Calculated properties

antimony trioxide, atomically thin sheet | PBEsol+D3(BJ) | valence band maximum below the vacuum level 5.68 eV
HfPtS₂Se₂, atomically thin sheet, in-plane strain: +3.2%, biaxial | PBE0@PBE (remark: doubtful) | valence band maximum below the vacuum level 6.85 eV
arsenic triselenide, atomically thin sheet | PBE | valence band maximum below the vacuum level 5.19 eV
PbTiBr6, sheet, +1.6% uniaxial strain along a shortest lattice vector | PBE | valence band maximum below the vacuum level 6.57 eV
ordered GaSe₀.₅S₀.₅, atomically thin sheet, in-plane strain: +1%, biaxial | LDA (remark: doubtful) | valence band maximum below the vacuum level 6.29 eV
CoCl2, sheet | PBE | valence band maximum below the vacuum level 6.31 eV
zinc oxide, atomically thin sheet, in-plane strain: +0.75%, biaxial | PBE+D4+U | valence band maximum below the vacuum level 4.60 eV
cadmium chloride, atomically thin sheet | PBEsol | valence band maximum below the vacuum level 7.93 eV
SnGeSb₄Te₈, atomically thin sheet, uniaxial strain of +2% parallel to the shortest primitive vector | HSE03 | valence band maximum below the vacuum level 5.04 eV
SnO, sheet | LDA | valence band maximum below the vacuum level 5.60 eV
magnesium oxide, atomically thin sheet | PBEsol | valence band maximum below the vacuum level 5.00 eV
ordered SnS₀.₅Se₀.₅, atomically thin sheet | LAK | valence band maximum below the vacuum level 4.24 eV
tellurium monoiodide, atomically thin sheet, in-plane strain: -0.75%, biaxial | PBEsol | valence band maximum below the vacuum level 5.35 eV
TiSSe, atomically thin sheet | PBEsol (remark: doubtful) | valence band maximum below the vacuum level 6.15 eV
GeSb₂Se₄, atomically thin sheet | r2SCAN+rVV10 (remark: doubtful) | valence band maximum below the vacuum level 5.76 eV
Sn₃SSe₅, atomically thin sheet | PBEsol (remark: doubtful) | valence band maximum below the vacuum level 6.16 eV
PtAsF, atomically thin sheet, uniaxial strain ε_yy = +0.75%, y in-plane and ⊥ shortest lattice vector | PBEsol (remark: doubtful) | valence band maximum below the vacuum level 6.07 eV
SnSb2Te4, sheet, +1.6% biaxial strain in its plane | LDA | valence band maximum below the vacuum level 5.19 eV
PbTiCl₃I₃, atomically thin sheet | WC | valence band maximum below the vacuum level 6.41 eV
Pb₂SnGeS₄, atomically thin sheet | PBE (remark: doubtful) | valence band maximum below the vacuum level 3.55 eV
HfZrSeS₃O₂, atomically thin sheet | LDA (remark: doubtful) | valence band maximum below the vacuum level 5.25 eV
In4TeSeS2, sheet | B3LYP+D3(BJ)-ATM (remark: doubtful) | valence band maximum below the vacuum level 6.33 eV
germanium monosulfide, atomically thin sheet, cell parameters taken from GeSe | PBEsol | valence band maximum below the vacuum level 5.14 eV
SnPt₃S₂Se₆, atomically thin sheet, uniaxial strain of +0.8% parallel to the shortest primitive vector | PBE | valence band maximum below the vacuum level 5.51 eV
ordered W₀.₅Mo₀.₅Te₂, atomically thin sheet, in-plane strain: +1%, biaxial | PBE0@PBE | valence band maximum below the vacuum level 5.32 eV
MgAl2S4, sheet | rev-vdW-DF2 | valence band maximum below the vacuum level 5.33 eV
AgBP₂S₆, atomically thin sheet, in-plane strain: +1.5%, biaxial | PBE0@PBE | valence band maximum below the vacuum level 6.89 eV
MoS2, sheet, +1% uniaxial strain along a shortest lattice vector | RPBE | valence band maximum below the vacuum level 5.81 eV
PbSnS₂, atomically thin sheet | WC (remark: doubtful) | valence band maximum below the vacuum level 4.83 eV
WMoS₂Se₂, atomically thin sheet | PBEsol (remark: doubtful) | valence band maximum below the vacuum level 5.38 eV
mercuric iodide, atomically thin sheet | PBEsol | valence band maximum below the vacuum level 6.15 eV
YTe₂I₂, atomically thin sheet | PBEsol | valence band maximum below the vacuum level 5.56 eV